DFT results

| Formula | Symmetry | System | Theory | Result |
|---|---|---|---|---|
| La3Ru | #62 | - | optB86b-vdW | electronic density of states near the Fermi level (within about 0.4 eV) 1.176 states/eV per atom |
| Y2Nb2C3 | #12 | (110) face, slab thickness = 9.7 Å | WC | electronic density of states near the Fermi level (within about 0.2 eV) 0.521 states/eV per atom |